Calculated properties

rhombohedral Ta₂Nb₃V₂C₇ in R3m, rhombohedral, uniaxial strain ∥ [0001]: -2% by r2SCAN => electronic density of states near the Fermi level (within about 0.4 eV) 0.399 states/eV per atom, strain-induced change in total energy 5.620 meV/atom, uniaxial normal stress (compression negative) -8.736 GPa
monoclinic AlCl₃ in C2/m, monoclinic, under biaxial strain of +2% in the (001) plane by PBE+D3(BJ) (remark: without LO-TO splitting) => highest optical phonon frequency at Γ 429 cm^-1
trigonal SnSi₇C₈ in P3m1, trigonal by RPBE => computed direct band gap 2.689 eV
tetragonal ZrSi₃O₈ in P-4m2, tetragonal by r2SCAN => formation enthalpy -3.1 eV atom⁻¹
orthorhombic AlYO₃ in Pnma, orthorhombic by HSE06@PBE => computed energy gap 7.6 eV
Ga5InN6 in P2/m by GW (G₀W₀@PBE) => computed direct band gap 1.948 eV
tetragonal BiTh₂N₂ in I4/mmm, tetragonal by PET-OMat-S (machine-learned potential) => elastic stiffness coefficient c44 26.35 GPa, isotropic Poisson ratio (VRH) 0.270, longitudinal wave velocity of the polycrystalline aggregate 3.420 km s⁻¹, transverse elastic wave velocity in the polycrystal 1.920 km s⁻¹, Debye temperature Θ_D from the average sound velocity 221.6 K
trigonal TiSi₃O₈ in P3m1, trigonal by PBEsol => computed direct band gap 4.422 eV